{"compound": "non-crystalline SiO₂ with 4.1 surface OH groups per square nanometer", "system": "reaction O-H* + MoO2Cl2 → O-MoO2Cl* + HCl at a full inhibitor layer of acetic acid (bound by AcOH + OH* → C2H3O2* + H2O; 3.4 per nm²), less one molecule per cell,, supercell area 1.45 nm², p_gas = 10 Pa", "method": "transition-state theory on ωB97M-V//r2SCAN+rVV10", "remark": "not checked against measurements; one patch of a glass that a learned potential made; the separated products may be too high; the slab has a lower form; with estimated vibrations", "Arrhenius activation energy of desorption of the gaseous product (400 °C) [eV]": 0.34, "log10 of the rate constant of desorption of the gaseous product in s⁻¹ (400 °C)": 12.9}